| crystal | symmetry | theory | result |
|---|---|---|---|
| SrPd4Ga2Al | R-3m | DFT (r2SCAN) | mean Bader charge on strontium atoms 1.39 e; mean Bader charge on palladium atoms -1.01 e; mean Bader charge on gallium atoms 0.36 e; mean Bader charge on aluminum atoms 1.94 e |
| PtNiMn6 | P4/mmm, #123 | DFT (r2SCAN) | mean Bader charge on manganese atoms 0.39 e; mean Bader charge on nickel atoms -0.76 e; mean Bader charge on platinum atoms -1.59 e |
| C10H11NOS | P-1, #2 | r²SCAN+rVV10 | mean Bader charge on carbon atoms 0.17 e; mean Bader charge on hydrogen atoms 0.06 e; mean Bader charge on oxygen atoms -1.26 e; mean Bader charge on nitrogen atoms -1.27 e; mean Bader charge on sulfur atoms 0.23 e |
| Cu3PdNi | P-1, #2 | DFT (r2SCAN) | mean Bader charge on nickel atoms 0.02 e; mean Bader charge on palladium atoms -0.35 e; mean Bader charge on copper atoms 0.11 e |
| NiZrAs | P6_3/mmc, #194 | DFT (r2SCAN) | mean Bader charge on zirconium atoms 1.67 e; mean Bader charge on nickel atoms -0.61 e; mean Bader charge on arsenic atoms -1.06 e |
| TiV6Fe2 | C2/m | DFT (r2SCAN) | mean Bader charge on titanium atoms 1.08 e; mean Bader charge on vanadium atoms 0.23 e; mean Bader charge on iron atoms -1.24 e |
| SrCa2F7 | C2/m | DFT (r2SCAN) | mean Bader charge on strontium atoms 1.71 e; mean Bader charge on calcium atoms 1.71 e; mean Bader charge on fluorine atoms -0.73 e |
| Cr5Se8 | P-3m1 | DFT (r2SCAN) | mean Bader charge on chromium atoms 1.23 e; mean Bader charge on selenium atoms -0.77 e |
| AgNiCa2 | Amm2, #38 | DFT (r2SCAN) | mean Bader charge on calcium atoms 1.32 e; mean Bader charge on nickel atoms -1.29 e; mean Bader charge on silver atoms -1.34 e |
| TiRbI3 | P1, #1 | r²SCAN+U+rVV10 | mean Bader charge on rubidium atoms 0.86 e; mean Bader charge on titanium atoms 1.36 e; mean Bader charge on iodine atoms -0.74 e |
| HfNb11 | Cmmm | DFT (r2SCAN) | mean Bader charge on hafnium atoms 0.73 e; mean Bader charge on niobium atoms -0.07 e |
| InCu2Sc2 | P4/mbm, #127 | DFT (r2SCAN) | mean Bader charge on scandium atoms 1.53 e; mean Bader charge on copper atoms -1.20 e; mean Bader charge on indium atoms -0.66 e |
| Fe2VO7P | Cm, #8 | r²SCAN+U | mean Bader charge on iron atoms 1.56 e; mean Bader charge on vanadium atoms 2.33 e; mean Bader charge on phosphorus atoms 3.89 e; mean Bader charge on oxygen atoms -1.34 e |
| Zn4Au4Cu | I4/mmm, #139 | DFT (r2SCAN) | mean Bader charge on copper atoms 0.12 e; mean Bader charge on gold atoms -0.52 e; mean Bader charge on zinc atoms 0.49 e |
| β′-gadolinium molybdate | - | DFT (r2SCAN) | mean Bader charge on gadolinium atoms 2.30 e; mean Bader charge on molybdenum atoms 2.75 e; mean Bader charge on oxygen atoms -1.07 e |
| In3Ga12Sn | P4/mmm | DFT (r2SCAN) | mean Bader charge on indium atoms 0.20 e; mean Bader charge on gallium atoms -0.05 e; mean Bader charge on tin atoms 0.05 e |
| Sr6FeC2N7 | P2_12_12, #18 | DFT (r2SCAN) | mean Bader charge on strontium atoms 1.47 e; mean Bader charge on iron atoms 0.19 e; mean Bader charge on carbon atoms 1.58 e; mean Bader charge on nitrogen atoms -1.74 e |
| antiperovskite AlY3C | - | DFT (r2SCAN) | mean Bader charge on yttrium atoms 1.58 e; mean Bader charge on aluminum atoms -2.35 e; mean Bader charge on carbon atoms -2.39 e |
| CoCr3P4O16 | Pm, #6 | r²SCAN+U | mean Bader charge on cobalt atoms 1.84 e; mean Bader charge on chromium atoms 1.98 e; mean Bader charge on phosphorus atoms 3.87 e; mean Bader charge on oxygen atoms -1.45 e |
| ZrPd5Al4 | P4/mmm | DFT (r2SCAN) | mean Bader charge on zirconium atoms 1.27 e; mean Bader charge on palladium atoms -1.72 e; mean Bader charge on aluminum atoms 1.83 e |
| Au4Pd5 | C2/m, #12 | DFT (r2SCAN) | mean Bader charge on palladium atoms 0.07 e; mean Bader charge on gold atoms -0.09 e |
| In2Ag3Sc4 | C2/m, #12 | DFT (r2SCAN) | mean Bader charge on scandium atoms 1.41 e; mean Bader charge on silver atoms -1.19 e; mean Bader charge on indium atoms -1.03 e |
| Y4Te3S | R-3m | r²SCAN+rVV10 | mean Bader charge on yttrium atoms 1.63 e; mean Bader charge on tellurium atoms -1.56 e; mean Bader charge on sulfur atoms -1.85 e |
| NiAgTe | F-43m, #216 | DFT (r2SCAN) | mean Bader charge on silver atoms 0.09 e; mean Bader charge on nickel atoms 0.07 e; mean Bader charge on tellurium atoms -0.16 e |
| FeCaGe2O6 | C2/c, #15 | r²SCAN+U | mean Bader charge on calcium atoms 1.64 e; mean Bader charge on iron atoms 1.52 e; mean Bader charge on germanium atoms 2.44 e; mean Bader charge on oxygen atoms -1.34 e |
| Mn2Ag3Br8 | C2/m, #12 | r²SCAN+U+rVV10 | mean Bader charge on silver atoms 0.57 e; mean Bader charge on manganese atoms 1.30 e; mean Bader charge on bromine atoms -0.54 e |
| Pt4Pd5Si4 | I4/m, #87 | DFT (r2SCAN) | mean Bader charge on palladium atoms -0.21 e; mean Bader charge on platinum atoms -0.88 e; mean Bader charge on silicon atoms 1.15 e |
| RbNa3Li12Si4O16 | I4/m | DFT (r2SCAN) | mean Bader charge on rubidium atoms 0.84 e; mean Bader charge on sodium atoms 0.88 e; mean Bader charge on lithium atoms 0.89 e; mean Bader charge on silicon atoms 3.29 e; mean Bader charge on oxygen atoms -1.71 e |
| Ga3Zr7Hf3Sb3 | P-62m, #189 | DFT (r2SCAN) | mean Bader charge on hafnium atoms 0.96 e; mean Bader charge on zirconium atoms 1.07 e; mean Bader charge on gallium atoms -1.65 e; mean Bader charge on antimony atoms -1.81 e |
| Sr6Li23 | Fm-3m, #225 | DFT (r2SCAN) | mean Bader charge on lithium atoms 0.83 e; mean Bader charge on strontium atoms 0.93 e |
| CdSr3O4 | Cmmm, #65 | DFT (r2SCAN) | mean Bader charge on strontium atoms 1.54 e; mean Bader charge on cadmium atoms 1.15 e; mean Bader charge on oxygen atoms -1.44 e |
| Sn2MnY6S14 | P3, #143 | DFT (r2SCAN) | mean Bader charge on yttrium atoms 2.06 e; mean Bader charge on manganese atoms 1.22 e; mean Bader charge on tin atoms 1.62 e; mean Bader charge on sulfur atoms -1.20 e |